Be$_2$YN$_2$Br (11-20) surface [P-6m2], slab thickness = 9.4 Å; DFT (r2SCAN) (remark: doubtful: the cells may differ in a second way, such as a distortion that only some of them made, so their differences needn't come from the stated change); electron affinity (EA) 2.4 eV
SnSi$_5$C$_6$ (10-10) surface [P31m], slab thickness = 14.3 Å; PBE+D3(BJ); electron affinity (EA) 4.1 eV
WTe$_2$ (tungsten telluride) [R3m], freestanding sheet, 2-layer; DFT (PBE) (remark: doubtful); electron affinity (EA) 3.7 eV
In$_3$Ga$_3$Se$_5$Te [Cm], freestanding sheet, 2-layer; PBE0@PBE (remark: doubtful); electron affinity (EA) 3.5 eV
Ga$_3$Te$_2$S, freestanding sheet; revPBE+D3(BJ); electron affinity (EA) 3.6 eV
CdZrCSe (11-20) surface [P3m1], slab thickness = 6.0 Å; PBE0@PBE; electron affinity (EA) 1.8 eV
Cd$_3$SeS$_2$ (100) surface [Imm2], slab thickness = 10.4 Å; DFT (PBEsol); electron affinity (EA) 4.4 eV
GeSb2Se2Te2, sheet; DFT (PBE) (remark: doubtful); electron affinity (EA) 5.0 eV